Computed values

O vacancy with added S near the amorphous HfO2/amorphous InGa3Zn2O8 interface, 0.2 Å into the a-HfO2 from interface 1
functional: hybrid DFT (HSE06)
remark: one site in one model; one charge is only metastable; the glass itself may hold the carrier; includes a wider rearrangement of the stack; this method missed its lab check
(+2/+1) charge transition level above the a-InGa3Zn2O8 VBM: 3.52 eV

α-aluminium oxide (#167), Se substitutional on O, total magnetic moment 1 μB for q = +3 and 0 μB for q = +2, metastable configuration at q = +3
functional: DD-r2SCAN
remark: one charge is never the lowest (negative U); such values missed their lab check
PL FWHM (0 K, electron capture, initial charge +3): 0.76 eV

BuOH adsorbed on amorphous SiO2 with 4.1 OH per nm², coverage 0.69 per nm², intact
functional: r2SCAN+rVV10
remark: one small patch, and a learned potential made the glass; the surface is metastable, as it has a lower form
net Bader charge of the adsorbate: 0.05 e
adsorption-induced vacuum level shift: -0.16 eV

the reaction MoCl4* + Si* → MoCl3* + SiCl* on Mo(321)
functional: harmonic transition-state theory on RPBE//rev-vdW-DF2
remark: close to its periodic image, so may depend on the cell's size; a reactant or product has no intact minimum
log10 k_fwd (s⁻¹ per site, unit coverages) at 200 °C: -1.6
log10 k_fwd (s⁻¹ per site, unit coverages) at 300 °C: 0.8
log10 k_fwd (s⁻¹ per site, unit coverages) at 400 °C: 2.6

the gas-phase dissociative electron attachment e⁻ + Al(SiH3) → Al + SiH3⁻
functional: r2SCAN-D4//ωB97X-D3(BJ)
remark: not checked against measurements
Eth (thermochemical, 0 K): 0.94 eV

LiPt (P-6m2)
functional: RPBE
remark: not checked against measurements
areal ballistic conductance for transport normal to the (0001) plane: 0.249 ×10¹⁵ S/m²
areal ballistic conductance for transport normal to the (10-10) plane: 0.882 ×10¹⁵ S/m²
areal ballistic conductance for transport normal to the (11-20) plane: 0.930 ×10¹⁵ S/m²
areal ballistic conductance for transport normal to the (10-11) plane: 0.792 ×10¹⁵ S/m²
orientation-averaged ballistic conductance per unit area: 0.759 ×10¹⁵ S/m²

Ni–Pt pair (neutral atoms, isolated), lowest-energy electronic solution found, vs. two non-interacting atoms
functional: scalar-relativistic Hartree-Fock
remark: not checked against measurements
interaction potential at an internuclear distance of 0.8 Å: 432.7 eV
interaction potential at an internuclear distance of 0.9 Å: 257.8 eV

pristine (100) surface of TiN, reaction Ru(EtCp)2 → C14H17Ru* + H* (by C-H scission, on the surface's metal atoms; Ru(EtCp)2 = bis(ethylcyclopentadienyl)ruthenium) at a full inhibitor layer of pivalic acid (bound by tBuCOOH → C5H9O2* + ½ H2; 3.9 per nm²), surface cell area 1.78 nm², p = 10 Pa
functional: transition-state theory on r2SCAN+rVV10
remark: not checked against measurements; from a constrained structure, not a true saddle; the reference layer relaxed to a lower form; with estimated vibrations
log10 of the reaction probability per surface collision at 250 °C: -28.6